Computed values

At the r2SCAN level, interstitial copper (Cu(i)) in perovskite gadolinium orthogallate (remark: with the framework broken) shows a binding energy of an extra copper atom to the host lattice of -5.73 eV. At the r2SCAN level, interstitial copper (Cu(i)) in orthorhombic HfZr3N (hafnium zirconium nitride) in Pmn2_1, orthorhombic shows a binding energy of an extra copper atom to the host lattice of -1.45 eV, an effective volume of one added copper atom of 16.6 Å³ and a change in total magnetization of the cell upon insertion of one Cu atom of 0.00 μ_B. According to r2SCAN, interstitial copper (Cu(i)) in monoclinic vanadium tetraphosphide in C2/c, monoclinic has a binding energy of an extra copper atom to the host lattice of -1.03 eV, an effective volume of one added copper atom of 0.4 Å³ and a change in total magnetization of the cell upon insertion of one Cu atom of 0.07 μ_B. At the r2SCAN+rVV10 level, interstitial copper (Cu(i)) in tetragonal VTe4 (vanadium telluride) in P4/mcc, tetragonal shows a binding energy of an extra copper atom to the host lattice of -0.46 eV, an effective volume of one added copper atom of 15.1 Å³ and a change in total magnetization of the cell upon insertion of one Cu atom of 0.00 μ_B. At the r2SCAN level, interstitial Cu in Sc4C3 in I-43d (remark: may include the filling of a band, with the framework broken) shows a binding energy of an extra copper atom to the host lattice of -3.91 eV. According to r2SCAN, interstitial copper (Cu(i)) in rhombohedral YZrN2 (yttrium zirconium nitride) in R-3m, rhombohedral has a binding energy of an extra copper atom to the host lattice of -5.92 eV, an effective volume of one added copper atom of 16.5 Å³ and a change in total magnetization of the cell upon insertion of one Cu atom of 0.00 μ_B. At the r2SCAN+rVV10 level, interstitial copper (Cu(i)) in tetragonal Hg3BeSe4 (mercury beryllium selenide) in I-42m, tetragonal (remark: may include the filling of a band) shows a binding energy of an extra copper atom to the host lattice of -1.27 eV. At the r2SCAN level, interstitial copper (Cu(i)) in cubic titanium orthosilicate in F-43m, cubic shows a binding energy of an extra copper atom to the host lattice of -2.99 eV, an effective volume of one added copper atom of -75.0 Å³ and a change in total magnetization of the cell upon insertion of one Cu atom of 1 μ_B.